Ag2CdGeTe4 (space group I-42m)
functional: r2SCAN+rVV10
volume: 31.6 Å³/atom

B19 MoRh
functional: DFT-r2SCAN
volume: 14.5 Å³/atom